DFT results

## bixbyite In2O3 [Ia-3], Ga on In's site, S6-symmetric In site, charge +2, no free-carrier scattering, 1e20 defects/cm³
PBEsol (partly with r2SCAN force constants) + T-matrix and Boltzmann transport results
remark: the same calculation in r2SCAN missed its lab check on dopants that give free carriers; rough, as an atom is too loosely held to be harmonic
lattice thermal conductivity at room temperature with defect scattering from the mass difference only: 12.6 W m-1 K-1

## alpha-Al2O3 [R-3c], Br on O's site, charge +1, no free-carrier scattering, 1e20 defects/cm³, averaged over directions
r2SCAN + T-matrix and Boltzmann transport results
remark: this method missed its lab check on dopants that give free carriers; the defect's scattering is probably a little low
lattice thermal conductivity at room temperature with defect scattering from force-constant changes only: 32.3 W m-1 K-1